Computed values

Compound  Space group  Case  Theory  Remark  Result
Hg5Se4Te  R3m  -2.4% uniaxial strain along [0001]  LDA  -  elastic strain energy 2.510 meV atom⁻¹; σ (uniaxial, tension positive) -1.103 GPa
CsRbCd2P2  P4mm, #99  -1.6% biaxial strain in the (001) plane  rev-vdW-DF2  -  elastic strain energy 2.881 meV atom⁻¹; average in-plane stress (tensile positive) -1.020 GPa
antiperovskite Ca3SnO  -  +1.5% biaxial strain in the (111) plane, other dimensions held  r2SCAN  -  elastic strain energy 4.804 meV atom⁻¹; average in-plane stress (tensile positive) 2.214 GPa
InGaAl2P4  P-42m  +2.4% uniaxial strain along [001]  PBEsol  -  elastic strain energy 2.987 meV atom⁻¹; σ (uniaxial, tension positive) 1.913 GPa
MgZn2Se3  I-4m2, #119  -3% biaxial strain in the (001) plane  r2SCAN  -  elastic strain energy 9.994 meV atom⁻¹; average in-plane stress (tensile positive) -2.297 GPa
ilmenite NaNbO3  -  +2% biaxial strain in the (0001) plane  PBEsol  -  elastic strain energy 8.897 meV atom⁻¹; average in-plane stress (tensile positive) 5.431 GPa
HgZnSTe  I212121  -0.75% uniaxial strain along [001]  Stillinger-Weber (force field)  -  elastic strain energy 0.221 meV atom⁻¹; σ (uniaxial, tension positive) -0.361 GPa
Al3BN4  P-43m  -0.5% biaxial strain in the (110) plane  LDA  -  elastic strain energy 0.769 meV atom⁻¹; average in-plane stress (tensile positive) -2.754 GPa
Zn4SSe2Te  I-42m, #121  -1% uniaxial strain along [001]  PBEsol  -  elastic strain energy 0.342 meV atom⁻¹; σ (uniaxial, tension positive) -0.475 GPa
Ag2HgSnS4  I-42m, #121  -0.5% uniaxial strain along [001]  r2SCAN  -  elastic strain energy 0.052 meV atom⁻¹; σ (uniaxial, tension positive) -0.138 GPa
In4PAsSb2  Pmm2  +1% biaxial strain in the (001) plane, other dimensions held  PET-OMat-S+D3(BJ) (machine-learned potential)  -  elastic strain energy 2.024 meV atom⁻¹; average in-plane stress (tensile positive) 1.018 GPa
ScGaZnO4  R3m, #160  +0.75% biaxial strain in the (0001) plane  MS-PBEl  -  elastic strain energy 0.894 meV atom⁻¹; average in-plane stress (tensile positive) 1.988 GPa
Sn3PbSi2  Imm2, #44  +3.6% biaxial strain in the (100) plane, other dimensions held  PET-OMat-S (machine-learned potential)  -  elastic strain energy 22.64 meV atom⁻¹; average in-plane stress (tensile positive) 2.910 GPa
β-BaZrF6  -  +1.5% biaxial strain in the (001) plane  mBEEF  -  elastic strain energy 2.133 meV atom⁻¹; average in-plane stress (tensile positive) 1.698 GPa
ScGa2Al2N5  R3m, #160  +1% biaxial strain in the (0001) plane  PET-OMat-S (machine-learned potential)  -  elastic strain energy 2.729 meV atom⁻¹; average in-plane stress (tensile positive) 3.642 GPa
ordered Sn0.25Si0.75  P-3m1, #164  +4.5% uniaxial strain along [0001], other dimensions held  PET-OMAD-S (machine-learned potential)  -  elastic strain energy 20.40 meV atom⁻¹; σ (uniaxial, tension positive) 5.990 GPa
CuAlS2  P63/mmc, #194  +1.2% uniaxial strain along [11-20]  r2SCAN  -  elastic strain energy 0.880 meV atom⁻¹; σ (uniaxial, tension positive) 1.256 GPa
CsRb3H4Se4  P1, #1  -1% uniaxial strain along [100]  PET-OMat-S (machine-learned potential)  -  elastic strain energy 0.205 meV atom⁻¹; σ (uniaxial, tension positive) -0.220 GPa
Mn3Pt2  P4/mmm, #123  +2% uniaxial strain along [100], other dimensions held  PET-OMat-S (machine-learned potential)  not the ground state  elastic strain energy 4.066 meV atom⁻¹; σ (uniaxial, tension positive) 4.343 GPa
Co2SbAsS2  P21, #4  +1% uniaxial strain along [001]  MS1  -  elastic strain energy 1.279 meV atom⁻¹; σ (uniaxial, tension positive) 2.762 GPa
ordered PbSe0.2Te0.8  C2/m, #12  +1% biaxial strain in the (010) plane  LDA  -  elastic strain energy 1.921 meV atom⁻¹; average in-plane stress (tensile positive) 0.951 GPa
AgNCO  P21/m, #11  -1.5% uniaxial strain along [100]  rVV10  -  elastic strain energy 0.279 meV atom⁻¹; σ (uniaxial, tension positive) -0.412 GPa
Sr2OI2  Ibam, #72  +1% biaxial strain in the (100) plane  PBEsol  -  elastic strain energy 0.761 meV atom⁻¹; average in-plane stress (tensile positive) 0.395 GPa
La2AsTe  R-3m, #166  +0.5% biaxial strain in the (11-20) plane  PET-OMat-S (machine-learned potential)  -  elastic strain energy 0.537 meV atom⁻¹; average in-plane stress (tensile positive) 0.533 GPa